Simulation summary

## tetragonal Cu2Mo (I4/mmm, no. 139)
LDA+SOC results
electronic density of states near the Fermi level (within about 0.2 eV): 0.620 states/eV per atom
Fermi-surface average of vF: 5.368 10⁵ m/s